Computed values

Formula	System	Functional	Remark	n-type SBH difference between polarization states (away from minus toward the electrode) [eV]
a shorted capacitor of polar (Pca21) ZrO2 (111) between V(111) electrodes	6 cation planes thick, bcc V strained to fit the film, abrupt single-domain model, polarization counted from cubic fluorite	PBEsol with a finer k-mesh on r²SCAN+rVV10 geometries	the same calculation in r2SCAN+rVV10 missed its lab check; an electrode reconstructed; includes any change in the interface's bonding	-0.14
a shorted capacitor of polar (Pca21) Hf0.5Zr0.5O2 (001) between W(110) electrodes	8 cation planes thick, ordered alloy, bcc W strained to fit the film, abrupt single-domain model, polarization counted from cubic fluorite, with 1/2 O added for each outermost cation at its top interface, at the top electrode	LDA on r²SCAN+rVV10 geometries	the same calculation in r2SCAN+rVV10 missed its lab check; includes any change in the interface's bonding	0.12
short-circuited TiN(111)/Hf0.5Zr0.5O2(001)/TiN(111) capacitor with a polar Pca2_1 film and Ti-terminated electrodes	8 cation planes thick, ordered alloy, rock-salt TiN strained to fit the film, abrupt single-domain model, polarization counted from cubic fluorite, with 1/2 O removed and 1/2 N added for each outermost cation at its top interface, at the top electrode	TASK on r²SCAN+rVV10 geometries	the same calculation in r2SCAN+rVV10 missed its lab check; includes any change in the interface's bonding	0.60
short-circuited Mo(110)/Hf0.5Zr0.5O2(001)/Mo(110) capacitor with a polar Pca2_1 film	8 cation planes thick, ordered alloy, bcc Mo strained to fit the film, abrupt single-domain model, polarization counted from cubic fluorite, with Nb in place of the metal of the electrode's first plane at its top interface, at the bottom electrode	LDA on r²SCAN+rVV10 geometries	the same calculation in r2SCAN+rVV10 missed its lab check; includes any change in the interface's bonding	-0.08